Simulation summary

Formula & Space group & Theory & Result \\
\hline
LuFeC2 & P4/nmm & r²SCAN & magnetic moment per atom 0.49 μ_B/atom \\
RbLi2YCl6 & R-3 & SevenNet-l3i5 (machine-learned potential) & average volume per atom 30.3 Å³/atom \\